First-principles data

1. diamond cubic Si, Pt–C complex (Pt_{Si}–C_{Si}), charge -1, spin 1/2, about Cs symmetry, nucleus: Si with 4 Si at 2.35 to 2.37 Å, 3.8 Å from the atom with the most spin, mean of 2 alike: DD-PBE0 on HSE06 geometries (remark: the isotropic part lacks core polarization) isotropic ²⁹Si hyperfine coupling a -36.2 MHz, axial ²⁹Si hyperfine coupling b (A∥ = a + 2b) -3.40 MHz